Calculated properties

- ScNiRh2B2 [Cccm]: DFT-PBEsol ΔE_f -0.63 eV per atom